DFT results

crystal & space group & system & functional & a_iso(¹⁷O) [MHz] & anisotropic ¹⁷O hyperfine coupling constant b (A∥ = a + 2b) [MHz] & oxygen-17 quadrupole coupling constant (QCC) [MHz] & spin density integrated over the atom's Voronoi cell [electrons] \\
\hline
monoclinic HfO2 & P21/c & W on Hf's site next to Y on Hf's site, charge 0, spin 1/2, about C1 symmetry, nucleus: O with 1 W at 1.92 Å, 1 Hf at 2.10 Å and 1 Y at 2.34 Å, 1.92 Å from the atom with the most spin & DD-PBE0 on HSE06 geometries & 0.45 & -7.43 & -3.11 & 0.044 \\